Simulation summary

* OH-terminated a-SiO₂, 4.1 OH/nm², etch step (*O)SiF3 + HF(g) → *OH + SiF4(g) (HF breaking the last Si-O back bond; once the site has reacted with 2 HF), initial Si site coordination: 3 F at 1.56/1.57/1.57 Å + 1 O at 1.60 Å, A_cell = 1.45 nm²: r2SCAN+rVV10 (remark: one patch of a glass that a learned potential made; one site of one small amorphous model; the surface is metastable, as it has a lower form) interatomic Si-F distance in the activated complex (bond made by the reaction) 1.84 angstrom, interatomic O-H distance in the activated complex (bond made by the reaction) 1.20 angstrom, F-H separation at the saddle point (bond broken in the reaction) 1.18 angstrom, Si-O separation at the saddle point (bond broken in the reaction) 1.74 angstrom, lower bound on ν‡, the imaginary frequency at the saddle point 887 cm⁻¹
* baddeleyite-type HfO₂, Ru_Hf defect, N↑ − N↓ equivalent to 2 μB at q = 0 and 1 μB at q = -1: HSE06 (remark: from an extrapolated curve; such barriers missed their lab check, and real ones can be far lower) ΔEb for electron capture, q = 0 (classical, from potential energy curves along the configuration coordinate) 1.34 eV
* Ru, ruthenium-vacancy-assisted migration of ruthenium-site chromium, path: the lowest for long-range travel: RPBE diffusion energy barrier 1.85 eV
* gaseous BOI⁺, doublet, cation of: iodooxoboron: ωB97X-D3(BJ) harmonic vibrational frequency of mode 1 of 4 (ascending order) 238 cm⁻¹, harmonic vibrational frequency of mode 2 of 4 (ascending order) 282 cm⁻¹, harmonic vibrational frequency of mode 3 of 4 (ascending order) 424 cm⁻¹, harmonic vibrational frequency of mode 4 of 4 (ascending order) 1918 cm⁻¹
* Mo(110) (clean surface), reacted PH3 (split into P (on Mo) and 3 × H (on Mo)), adsorbed at a surface density of 0.89 × 10¹⁴ per cm²: r2SCAN on r2SCAN+rVV10 geometries (remark: other products may be lower) WF after adsorption 4.76 eV
* gas-phase electron-impact dissociative ionization MoH₂F + e⁻ → F⁺ + MoH₂ + 2e⁻: PBE0-D3(BJ)//ωB97X-D3(BJ) (remark: not checked against measurements) reaction threshold energy from thermochemistry at 0 K 22.49 eV
* surface dissociation step AlBr₂I* + * → AlBrI* + Br* on Al/Sc-terminated Al₃Sc(111): RPBE//rev-vdW-DF2 (remark: this method puts whole depositions too far uphill) energy of reaction with all species adsorbed separately -0.12 eV
* rutile SnO2 (P42/mnm), N on O's site, charge +2, spin 1/2, about C1 symmetry, nucleus: Sn with 6 O at 2.01 to 2.20 Å, 2.93 Å from the atom with the most spin: DD-PBE0 on HSE06 geometries (remark: this charge is never the stable one; the isotropic part lacks core polarization) Fermi contact term of the ¹¹⁹Sn hyperfine interaction -194 MHz, axial hyperfine parameter b(¹¹⁹Sn) in A∥ = a + 2b -17.7 MHz
* gaseous SiF(OMe)⁺, doublet, cation of: fluoro(methoxo)silicon: ωB97X-D3(BJ) Hirshfeld partial charge on silicon 0.93 e, Hirshfeld partial charge on fluorine -0.09 e, q_Hirshfeld(OMe) 0.15 e, Hirshfeld spin population ρ_spin(Si) 0.75, Hirshfeld spin population ρ_spin(F) 0.09, Hirshfeld spin population on the methoxo ligand 0.16
* α-Al₂O₃, C_O defect, defect charge +3, C1 point symmetry: RPBE at r2SCAN's lattice interatomic distance d_C–O from the defect C, averaged over 2 adjacent O atoms 1.443 angstrom
* gas-phase EI fragmentation BeI₂ + e⁻ → [BeI]⁺ + I + 2e⁻: r2SCAN-D4//ωB97X-D3(BJ) (remark: not checked against measurements) reaction threshold energy from thermochemistry at 0 K 12.25 eV
* isolated neutral Be–P atom pair, energies in the center-of-mass system, collision at zero impact parameter, lowest state found: scalar-relativistic r2SCAN (remark: not checked against measurements) r_min(E = 1 eV) 1.494 angstrom, r_min(E = 3 eV) 1.398 angstrom, r_min(E = 10 eV) 1.188 angstrom, r_min(E = 30 eV) 0.919 angstrom, r_min(E = 100 eV) 0.626 angstrom, r_min(E = 300 eV) 0.4288 angstrom
* low-density amorphous structure of InGaZnO₄ at 5.24 grams per cubic centimetre, Ga atom (bonded to 4 O at 1.79 to 1.89 Å), undefected host, quenched structure no. 3: r2SCAN (remark: such values missed their lab check; a learned potential made the glass) C_Q(⁷¹Ga) 14.4 MHz, electric field gradient asymmetry parameter 0.53
* isolated neutral Br–Re atom pair, energies in the center-of-mass system, collision at zero impact parameter, lowest state found: scalar-relativistic MP2 (remark: not checked against measurements; lacks spin-orbit coupling, which matters here) r_min(E = 1 eV) 1.877 angstrom, r_min(E = 3 eV) 1.801 angstrom, r_min(E = 10 eV) 1.644 angstrom, r_min(E = 30 eV) 1.429 angstrom, r_min(E = 100 eV) 1.165 angstrom
* Si₀.₅Ge₀.₅(100)-(2×1):Cl (one Cl per dimer atom), etch step (*Si)GeCl3 → *SiCl + GeCl2(g) (GeCl2 leaving; once the site has reacted with 2 HCl), Ge–Cl = 2.15/2.16/2.16 Å and Ge–Si = 2.45 Å at the reacting Ge before scission of its 2.16 and 2.45 Å bonds, 1.22 nm² supercell: HSE06-D3(BJ)//r2SCAN+rVV10 (remark: r2SCAN+rVV10 missed its lab check on barriers; includes the strain of a crowded layer; one random arrangement of the alloy) reaction barrier 0.92 eV
* (0001) surface of β-Si₃N₄ covered with NH₂ (6.0 nm⁻²) and NH (6.0 nm⁻²), reaction N-SiH2(NEt2)* + NH2 → N-SiH(NEt2)* + NH3 (hydrogen abstraction by a radical; following N-H* + SiH2(NEt2)2 → N-SiH2(NEt2)* + HNEt2; the grafted Si is bonded to one NH of the surface), cell area 1.50 nm²: transition-state theory on HSE06-D3(BJ)//r2SCAN+rVV10 with a ωB97M-V cluster correction (remark: not checked against measurements) common logarithm of the rate coefficient in s⁻¹ for reaction from the adsorbed state at T = 300 °C 10.3, common logarithm of the rate coefficient in s⁻¹ for reaction from the adsorbed state at T = 400 °C 10.5